First-principles data

## CrMoN2 (P4/mmm)
MACE-MPA-0 (machine-learned potential) results
lowest Γ-point phonon frequency excluding acoustic modes (imaginary reported as negative): -167.3 1/cm

## SnSi5N8 (F-43m)
SevenNet-0+D3(BJ) (machine-learned potential) results
lowest Γ-point phonon frequency excluding acoustic modes (imaginary reported as negative): 201.3 1/cm

## Pb2Zn3SnS6 (P3m1)
DFT-PBEsol results
lowest Γ-point phonon frequency excluding acoustic modes (imaginary reported as negative): -56.09 1/cm

## SnHgS2 (P-3m1)
PET-OMat-S (machine-learned potential) results
remark: doubtful: it relaxed to a cell whose proportions differ from the given one's by over 8%
lowest Γ-point phonon frequency excluding acoustic modes (imaginary reported as negative): 10.39 1/cm

## hcp Mg
DFT-PBEsol results
lowest Γ-point phonon frequency excluding acoustic modes (imaginary reported as negative): 126.7 1/cm

## SnZrO3 (Amm2)
SevenNet-l3i5 (machine-learned potential) results
lowest Γ-point phonon frequency excluding acoustic modes (imaginary reported as negative): -139.0 1/cm

## ZrV2C2 (Immm)
MACE-MPA-0 (machine-learned potential) results
lowest Γ-point phonon frequency excluding acoustic modes (imaginary reported as negative): 131.2 1/cm

## TiFeGa (I4mm)
PET-OMat-S (machine-learned potential) results
lowest Γ-point phonon frequency excluding acoustic modes (imaginary reported as negative): 169.9 1/cm

## TiZr3S6Se2 (R-3m)
PET-OMAD-S (machine-learned potential) results
lowest Γ-point phonon frequency excluding acoustic modes (imaginary reported as negative): 64.26 1/cm

## Eu2In6Cd (P-3m1)
DFT-PBEsol results
lowest Γ-point phonon frequency excluding acoustic modes (imaginary reported as negative): 33.85 1/cm

## Co2Ag2Cu3 (I4mm)
EAM (force field) results
lowest Γ-point phonon frequency excluding acoustic modes (imaginary reported as negative): 60.25 1/cm

## BaAu2SiS3Se (P1)
MACE-MPA-0 (machine-learned potential) results
lowest Γ-point phonon frequency excluding acoustic modes (imaginary reported as negative): 23.13 1/cm

## Y2ScInN4 (C2/m)
DFT-PBEsol results
lowest Γ-point phonon frequency excluding acoustic modes (imaginary reported as negative): 110.5 1/cm
one-third of the trace of the high-frequency dielectric tensor: 9.529
zero-frequency electronic refractive index (directional average): 3.087

## In2GaAlSb4 (P3m1)
r²SCAN+D3(BJ) results
lowest Γ-point phonon frequency excluding acoustic modes (imaginary reported as negative): 28.07 1/cm

## Mg2CuAlTe4 (I-42m)
DFT-PBEsol results
lowest Γ-point phonon frequency excluding acoustic modes (imaginary reported as negative): 50.18 1/cm

## Rh3Cu7 (Cm)
PET-OMat-S (machine-learned potential) results
lowest Γ-point phonon frequency excluding acoustic modes (imaginary reported as negative): 85.18 1/cm